Calculated properties

ZrFe₄Sn intermetallic (F4̄3m, No. 216); r2SCAN; ΔEf: -0.1 eV per atom
C₁₀H₈Cl₂CuN₂ (C2/c, No. 15); r2SCAN+rVV10; ΔEf: -0.1 eV per atom